Computed values

Mg₄Pd₂Ag₃ [P3̄m1], Cd atom occupying a Mg lattice site (next to 7 Ag, 4 Mg and 3 Pd), 1 in 16
functional: DFT-r2SCAN
a-axis length: 4.548 angstrom
c lattice constant: 8.530 angstrom
mean dopant-site bond length (CN = 14): 3.017 angstrom
relative change in mean atomic volume: 0.298 %

scheelite-type CaMoO₄ [I4₁/a], Pt atom occupying a Mo lattice site, 1 in 4
functional: DFT-HSE06
calculated highest occupied to lowest unoccupied eigenvalue gap: 1.699 eV
total spin moment m_s of the cell: 2 μB
largest on-site spin moment: 0.650 μB

ordered Cs₁.₅Rb₀.₅NaAs [P3m1]
functional: DFT-PBEsol
Θ_D (elastic): 138.8 K

CaMgGa₂Al(100) surface [I4̄m2], 6.4 Å film
functional: DFT-HSE06
calculated energy gap: 0.00 eV

HfTaGe [P4/nmm]
functional: optB88-vdW
remark: doubtful: it includes the strain energy of another functional's geometry
ΔH_f: -0.48 eV per atom

InSeO₃F(001) surface [P1̄], 19.6 Å film
functional: DFT-PBEsol
γ_surf: 0.28 J m-2

HfZrCN [P3m1]
functional: PET-OMat-S (machine-learned potential)
VRH shear modulus G: 156.6 GPa
Young's modulus (Voigt–Reuss–Hill average): 383.9 GPa
elastic constant C11: 442.1 GPa
elastic constant C12: 128.1 GPa
elastic constant C13: 135.5 GPa
elastic constant C33: 417.4 GPa

InGa3N3As [Cm], (010) surface, 5.2 Å film
functional: DFT-HSE06
electron affinity (EA): 4.36 eV

Zr₅RhZn₄ [P4/mmm]
functional: DFT-PBEsol
volume per atom: 17.7 Å³/atom

CaTiO₃(101̄1) surface [R3̄], 13.1 Å film
functional: DFT-r2SCAN
calculated energy gap: 4.01 eV
observed: bulk CaTiO3 (Pnma): band gap = 3.5 eV (approximate value)

Pb8S5Se3 [P-1], neutral H interstitial, 32-atom cell, from the pure elements
functional: SCAN
remark: doubtful: it includes the strain energy of another functional's geometry
defect formation energy: 1.10 eV

CaLa₂Pd₂ [P4/mbm], neutral native Ca interstitial, 30-atom cell
functional: DFT-PBEsol
electronic DOS in a window of about ±0.4 eV centered on the Fermi energy: 0.871 states/eV per atom

ZrRh₂Cu [P4/mmm], Pt atom occupying a Cu lattice site, 1 in 8
functional: r2SCAN+D3(BJ)
remark: doubtful
electronic DOS in a window of about ±0.4 eV centered on the Fermi energy: 0.769 states/eV per atom

K₂Pb₂O₃ [I2₁3], F atom occupying an O lattice site, 1 in 12
functional: SevenNet-0 (machine-learned potential)
substitutional energy: -1.27 eV

Rb₂CoSe₂ [Ibam], neutral native Co interstitial, 30-atom cell
functional: HISS
remark: not the ground state
calculated width of the largest electronic gap close to E_F: 2.568 eV
calculated highest occupied to lowest unoccupied eigenvalue gap: 2.568 eV
total spin moment m_s of the cell: 19 μB
largest on-site spin moment: 2.642 μB

Hf₂TiRh₂NiAl₃ [Amm2]
functional: DFT-r2SCAN
electronic DOS in a window of about ±0.4 eV centered on the Fermi energy: 0.467 states/eV per atom